DFT results

| formula | symmetry | functional | net magnetic moment [μB per atom] |
|---|---|---|---|
| La2PtSb2 | I-42d | r²SCAN+rVV10 | 0.00 |
| SiP2O7 | P63/m | r2SCAN | 0.00 |
| famatinite-type InGa3N4 | - | r²SCAN+rVV10 | 0.00 |
| CuInTeS | I212121 | r²SCAN+rVV10 | 0.00 |